First-principles data

We ran optB88-vdW//rev-vdW-DF2 on the reaction Ru(C6H6)(tmm)* → Ru(tmm)* + C6H6* on Ru(0001) precovered with 10.1 O per nm² (1.59 nm² cell, tmm: trimethylenemethane) (remark: the same calculation in rev-vdW-DF2 missed its lab check on clean surfaces' barriers; the path may rise further; only an estimate, as no saddle converged) and found that its activation barrier from the adsorbed reactant is 0.59 eV and its energy of the transition state relative to the gas-phase reactant is -0.62 eV. We ran r2SCAN+rVV10//rev-vdW-DF2 on bond cleavage in CH₃CH₂I* yielding CH₃CHI* and H* on the (111) facet of Ir after preadsorption of 1.9 C5H4Et per nm² (1.61 nm² of surface per periodic cell) (remark: the same calculation in rev-vdW-DF2 missed its lab check on clean surfaces' barriers; a reactant or product has no intact minimum) and found that its activation barrier from the adsorbed reactant is 0.93 eV. We ran r2SCAN+rVV10//rev-vdW-DF2 on (CH₃)₂NNH₂* dissociation to CH₃N(CH₂)NH₂* + H* on F/Rh(111) with 9.9 F atoms/nm² (1.01 nm² of surface per periodic cell) (remark: the same calculation in rev-vdW-DF2 missed its lab check on clean surfaces' barriers; the slab's lower magnetic state isn't used) and found that its activation barrier from the adsorbed reactant is 0.43 eV and its energy of the transition state less that on the clean surface, both relative to the gas is -1.48 eV. When H abstraction, Mo((CH₃)₃CN)2(N(CH₃)₂)2(ads) → Mo((CH₃)₃CN)2(CH₃NCH₂)(N(CH₃)₂)(ads) + H(ads), on Mo(321) with 5.4 Al atoms/nm² preadsorbed (1.67 nm² of surface per periodic cell) is calculated with optB88-vdW//rev-vdW-DF2 (remark: the same calculation in rev-vdW-DF2 missed its lab check on clean surfaces' barriers), the activation barrier from the adsorbed reactant is 0.57 eV and the energy of the transition state relative to the gas-phase reactant is -2.46 eV.